Computed values

r²SCAN gives AgGa in Pmmn, orthorhombic an Ag 4d partial density of states at the Fermi level per eV per Ag atom of 0.051, a Ga 4s partial density of states at the Fermi level per eV per Ga atom of 0.096 and a Ga 4p partial density of states at the Fermi level per eV per Ga atom of 0.29.
r²SCAN gives La3Pt8Sn in R3m, rhombohedral a La 5d partial density of states at the Fermi level per eV per La atom of 0.54, a La 4f partial density of states at the Fermi level per eV per La atom of 0.070, a Pt 5d partial density of states at the Fermi level per eV per Pt atom of 0.32, a Sn 5s partial density of states at the Fermi level per eV per Sn atom of 0.031 and a Sn 5p partial density of states at the Fermi level per eV per Sn atom of 0.64.
r²SCAN predicts that BaSr2Mg3 in P4/mmm has a Ba 5d partial density of states at the Fermi level per eV per Ba atom of 1.09 and a Sr 4d partial density of states at the Fermi level per eV per Sr atom of 0.99.
r²SCAN gives HfRh2Ag in P4/mmm a Hf 5d partial density of states at the Fermi level per eV per Hf atom of 0.32, a Rh 4d partial density of states at the Fermi level per eV per Rh atom of 1.22 and an Ag 4d partial density of states at the Fermi level per eV per Ag atom of 0.26.
r2SCAN+rVV10 predicts that I8KTe2 in C2/m, monoclinic has a Te 5s partial density of states at the Fermi level per eV per Te atom of 0.013, a Te 5p partial density of states at the Fermi level per eV per Te atom of 0.21 and an I 5p partial density of states at the Fermi level per eV per I atom of 0.066.
r²SCAN predicts that LaSiZn in I-4m2, tetragonal has a La 5d partial density of states at the Fermi level per eV per La atom of 0.89, a La 4f partial density of states at the Fermi level per eV per La atom of 0.063, a Zn 3d partial density of states at the Fermi level per eV per Zn atom of 0.014 and a Si 3p partial density of states at the Fermi level per eV per Si atom of 0.10.
r²SCAN predicts that AuPt8 in Immm, orthorhombic has a Pt 5d partial density of states at the Fermi level per eV per Pt atom of 1.59 and an Au 5d partial density of states at the Fermi level per eV per Au atom of 0.42.
r²SCAN gives Cr6Ti7 in C2/m, monoclinic a Ti 3d partial density of states at the Fermi level per eV per Ti atom of 0.85 and a Cr 3d partial density of states at the Fermi level per eV per Cr atom of 0.54.
r²SCAN gives Cu3Mn2O4S4Sr4 in Ibam, orthorhombic a Sr 4d partial density of states at the Fermi level per eV per Sr atom of 0.003, a Cu 3d partial density of states at the Fermi level per eV per Cu atom of 0.006, a Mn 3d partial density of states at the Fermi level per eV per Mn atom of 0.21, an O 2p partial density of states at the Fermi level per eV per O atom of 0.057 and a S 3p partial density of states at the Fermi level per eV per S atom of 0.009.
r²SCAN gives C4Ca2LaRu in C2/m, monoclinic a Ca 3d partial density of states at the Fermi level per eV per Ca atom of 0.36, a La 5d partial density of states at the Fermi level per eV per La atom of 0.40, a La 4f partial density of states at the Fermi level per eV per La atom of 0.099, a Ru 4d partial density of states at the Fermi level per eV per Ru atom of 0.30 and a C 2p partial density of states at the Fermi level per eV per C atom of 0.23.
r²SCAN predicts that β′-NbRu has a Nb 4d partial density of states at the Fermi level per eV per Nb atom of 1.18 and a Ru 4d partial density of states at the Fermi level per eV per Ru atom of 0.87.
r²SCAN gives CuGaTi2 in P4/mmm, tetragonal a Ti 3d partial density of states at the Fermi level per eV per Ti atom of 0.73, a Cu 3d partial density of states at the Fermi level per eV per Cu atom of 0.14, a Ga 4s partial density of states at the Fermi level per eV per Ga atom of 0.004 and a Ga 4p partial density of states at the Fermi level per eV per Ga atom of 0.24.
r²SCAN gives Co4CrHf in F-43m, cubic a Hf 5d partial density of states at the Fermi level per eV per Hf atom of 0.77, a Cr 3d partial density of states at the Fermi level per eV per Cr atom of 0.59 and a Co 3d partial density of states at the Fermi level per eV per Co atom of 1.37.
r²SCAN gives CoRuS4 in P2_1/c, monoclinic a Co 3d partial density of states at the Fermi level per eV per Co atom of 0.43, a Ru 4d partial density of states at the Fermi level per eV per Ru atom of 0.15 and a S 3p partial density of states at the Fermi level per eV per S atom of 0.11.
r²SCAN gives Ba3CuSi2 in Pnma, orthorhombic a Ba 5d partial density of states at the Fermi level per eV per Ba atom of 0.35, a Cu 3d partial density of states at the Fermi level per eV per Cu atom of 0.22 and a Si 3p partial density of states at the Fermi level per eV per Si atom of 0.97.
r²SCAN predicts that Pd4Pt7Cu in P-3m1 has a Pd 4d partial density of states at the Fermi level per eV per Pd atom of 1.76, a Pt 5d partial density of states at the Fermi level per eV per Pt atom of 1.53 and a Cu 3d partial density of states at the Fermi level per eV per Cu atom of 0.44.
r²SCAN gives AsPd6Sb2 in P-62m, hexagonal a Pd 4d partial density of states at the Fermi level per eV per Pd atom of 0.44, a Sb 5s partial density of states at the Fermi level per eV per Sb atom of 0.18, a Sb 5p partial density of states at the Fermi level per eV per Sb atom of 0.60, an As 4s partial density of states at the Fermi level per eV per As atom of 0.14 and an As 4p partial density of states at the Fermi level per eV per As atom of 0.73.
r²SCAN predicts that FeHf2Zn in P4/mmm, tetragonal has a Hf 5d partial density of states at the Fermi level per eV per Hf atom of 0.48, a Fe 3d partial density of states at the Fermi level per eV per Fe atom of 0.54 and a Zn 3d partial density of states at the Fermi level per eV per Zn atom of 0.015.
r²SCAN predicts that Co4Ga5Mn in P4/mmm, tetragonal has a Mn 3d partial density of states at the Fermi level per eV per Mn atom of 0.62, a Co 3d partial density of states at the Fermi level per eV per Co atom of 0.48, a Ga 4s partial density of states at the Fermi level per eV per Ga atom of 0.014 and a Ga 4p partial density of states at the Fermi level per eV per Ga atom of 0.14.
r²SCAN predicts that Ti4CBi2 in I4/mmm has a Ti 3d partial density of states at the Fermi level per eV per Ti atom of 0.71, a C 2p partial density of states at the Fermi level per eV per C atom of 0.082, a Bi 6s partial density of states at the Fermi level per eV per Bi atom of 0.008 and a Bi 6p partial density of states at the Fermi level per eV per Bi atom of 0.15.
r²SCAN gives AlIn2Mg6 in C2/c, monoclinic an In 5s partial density of states at the Fermi level per eV per In atom of 0.088, an In 5p partial density of states at the Fermi level per eV per In atom of 0.56 and an Al 3p partial density of states at the Fermi level per eV per Al atom of 0.60.
r²SCAN gives Ni5SiZn2 in I4/mmm, tetragonal a Ni 3d partial density of states at the Fermi level per eV per Ni atom of 0.59, a Zn 3d partial density of states at the Fermi level per eV per Zn atom of 0.014 and a Si 3p partial density of states at the Fermi level per eV per Si atom of 0.27.
r²SCAN predicts that Mg5Ag5Zn2 in R-3m has an Ag 4d partial density of states at the Fermi level per eV per Ag atom of 0.028 and a Zn 3d partial density of states at the Fermi level per eV per Zn atom of 0.004.
r²SCAN predicts that Ca2MgSn2 in P4/mbm, tetragonal has a Ca 3d partial density of states at the Fermi level per eV per Ca atom of 0.33, a Sn 5s partial density of states at the Fermi level per eV per Sn atom of 0.015 and a Sn 5p partial density of states at the Fermi level per eV per Sn atom of 0.36.